Calculated properties

tetragonal AlBi2Pd3Br2 [I-4m2]; rSCAN (remark: doubtful: it includes the strain energy of another functional's geometry); formation energy -0.45 eV/atom